## Dy4Cr3Si6 (space group R-3m)
PBE results
volume: 22.1 Å³ per atom

## rutile TiO2 (space group P4_2/mnm)
MACE-MPA-0 (machine-learned potential) results
wavenumber of the lowest-lying optical phonon at the Brillouin zone centre (negative if imaginary): -111.9 cm^-1

## Ga2Al5As7 (space group C2), ordered, space group C2, 43% unlike pairs
MACE-MPA-0+D3(BJ) (machine-learned potential) results
E_form: -0.40 eV/atom

## In5Ga3P3Sb5 (space group Pm), +1.2% (100) biaxial strain
PBEsol results
calculated band gap: 0.00 eV